Calculated properties

## monoclinic Mo3Sm2O12
r2SCAN meta-GGA results
effective mass of electrons: 3.10 m_e

## hexagonal CdPdCe in P-62m, No. 189
r2SCAN meta-GGA results
cell volume per atom: 23.3 A^3/atom

## tetragonal Ir2FeTi in P4/mmm, No. 123
r2SCAN meta-GGA results
net magnetic moment μ: 0.00 μB per atom

## Lu2Os2Si2C in C2/m
r2SCAN meta-GGA results
imaginary part of the interband dielectric function at 3 eV: 15
imaginary part of the interband dielectric function at 5 eV: 11

## orthorhombic CoLa2Ge3 in Fmmm, No. 69
r2SCAN meta-GGA results
zz component of the Co electric-field-gradient tensor in its principal axis system: -6.46 ×10²¹ V/m²
Co quadrupolar asymmetry parameter η_Q: 0.35
unsigned quadrupole coupling constant (QCC) of Co: 65.6 MHz
max. NQR freq. (Co): 13.9 MHz

## YPd2Cu in I4/mmm
r2SCAN meta-GGA results
unscreened free-carrier plasma energy ħω_p: 5.09 eV
lowest unscreened intraband plasma energy over electric-field directions: 4.78 eV
energy of the lowest-lying plasmon: 10.66 eV
threshold photon energy ħω_ib for interband absorption: 0.41 eV
solar absorptance at zero transmittance: 46 %
VLT (10 nm film): 26 %

## monoclinic SnNiSc2 in P2_1/m, No. 11
r2SCAN meta-GGA results
scandium 3d occupation number per atom: 1.9
occupied Sc 3d band centre relative to E_F: -1.89 eV
nickel 3d occupation number per atom: 8.9
occupied Ni 3d band centre relative to E_F: -2.10 eV
tin 5s occupation number per atom: 1.4
occupied Sn 5s band centre relative to E_F: -7.98 eV

## hexagonal Co6DyGe6 in P6/mmm, No. 191
r2SCAN meta-GGA results
unscreened free-carrier plasma energy ħω_p: 2.16 eV
energy of the lowest-lying plasmon: 19.13 eV
solar absorptance at zero transmittance: 47 %
VLT (10 nm film): 26 %
absorptive part ε_2 of the interband dielectric function averaged from 800 to 2500 nm: 43

## tetragonal Ni4CaSi4 in I4/m, No. 87
r2SCAN meta-GGA results
unsigned quadrupole coupling constant (QCC) of Ni: 5.15 MHz
max. NQR freq. (Ni): 2.71 MHz
zz component of the Si electric-field-gradient tensor in its principal axis system: -1.89 ×10²¹ V/m²
Si quadrupolar asymmetry parameter η_Q: 0.96

## rhombohedral BiPt8La3 in R3m, No. 160
r2SCAN meta-GGA results
partial DOS of La 5d states at E_F per eV and La atom: 0.35
partial DOS of La 4f states at E_F per eV and La atom: 0.062
partial DOS of Pt 5d states at E_F per eV and Pt atom: 0.33
partial DOS of Bi 6s states at E_F per eV and Bi atom: 0.030
partial DOS of Bi 6p states at E_F per eV and Bi atom: 0.71

## LaSc2ZrO in P4/mmm
r2SCAN meta-GGA results
NN Sc–O separation: 2.21 Å
NN La–O separation: 2.62 Å
NN La–Zr separation: 3.13 Å

## monoclinic Sn2In5Mg4 in P2/m, No. 10
r2SCAN meta-GGA results
imaginary part of the interband dielectric function at 0.5 eV: 201
imaginary part of the interband dielectric function at 0.75 eV: 108
imaginary part of the interband dielectric function at 1 eV: 64
imaginary part of the interband dielectric function at 1.25 eV: 44
imaginary part of the interband dielectric function at 1.5 eV: 30
imaginary part of the interband dielectric function at 2 eV: 16